Se at the O position in m-HfO2 (on O bonded to 3 Hf at 2.08 Å on average, magnetization 0 μB per cell at charge +6 and 1 μB per cell at charge +5, not the lowest-energy form at charge +5) was studied in DD-r2SCAN (remark: it has rearranged away from the named sites; one charge is never the lowest (negative U); an unsure charge correction; such values missed their lab check), where its emission width at 0 K (electron capture at charge +6) equals 0.49 eV.